DFT results

1. tetragonal AlGa$_2$PAs$_2$ [#119]: HSE06@PBE computed E$_{gap}$ 2.11 eV
2. rhombohedral AgK$_3$H$_2$N$_2$ [#160]: PBE theoretical density 2.742 g/cm3, average nearest-neighbor distance 1.854 Å, unit-cell parameter a 4.588 Å, c 25.43 Å, mean nearest-neighbour distance of K 2.664 Å, mean nearest-neighbour distance of Ag 2.661 Å
3. monoclinic Al$_5$Co$_2$(110) slab [#12], 10.4 Å film: LDA density of states N(E) averaged over approximately E$_F$ ± 0.2 eV 0.617 states/eV per atom
4. trigonal MoHfS$_3$Te [#156]: PBE (remark: doubtful) density of states N(E) averaged over approximately E$_F$ ± 0.4 eV 0.236 states/eV per atom
5. monoclinic ordered Al$_{0.4}$In$_{0.4}$Ga$_{0.2}$As$_{0.4}$Sb$_{0.6}$ [#6]: PBEsol mixing enthalpy with respect to Cm In$_4$GaAs$_2$Sb$_3$ and Cm Al$_4$GaAs$_2$Sb$_3$ 4.105 meV atom⁻¹
6. rhombohedral ordered In$_{0.5}$Ga$_{0.5}$P$_{0.5}$Sb$_{0.5}$ [#160], In-site Pb ($\mathrm{Pb_{In}}$), 1 in 7: PBE unit-cell parameter a 4.322 Å, c 21.38 Å, ⟨d⟩ from the doped site to its 4 NNs 2.810 Å, relative change in volume per atom 1.461 %
7. cubic NiSi$_2$ (nickel disilicide) [#225], Si-site Ge ($\mathrm{Ge_{Si}}$), 1 in 16: PBE ΔE$_{sub}$ 0.45 eV
8. cubic YF$_3$ (yttrium(III) fluoride) [#221]: r2SCAN electron band mass 0.66 m_0
9. AlBN2 [R3m], (11-20) surface, 7.1 Å film: PBEsol+D3(BJ) (remark: doubtful: it includes the strain energy of another functional's geometry) surface energy σ 1.88 J m-2
10. wurtzite magnesium telluride(11$\bar{2}$0) slab [#186], 13.7 Å film: r2SCAN average nearest-neighbor distance 2.756 Å, height difference between the highest and lowest nuclei in the film 11.79 Å, closest atom–atom distance 2.713 Å
11. NbSeSBr₂ [C2/m], point defect As_S, on 1 of 6 sublattice sites: PBE total spin magnetic moment of the cell 1 Bohr magnetons, maximum atom-resolved spin moment 0.479 Bohr magnetons
12. monoclinic NiPd$_2$IrGe$_2$ [#11]: PBE Hill shear modulus 41.79 GPa, modulus of elasticity (Hill average) 115.5 GPa, VRH Poisson's ratio 0.382, polycrystalline longitudinal elastic wave velocity v$_l$ 4.408 km/s, transverse sound velocity v$_t$ of the polycrystalline aggregate 1.925 km/s, Debye temperature from elastic constants 262.7 K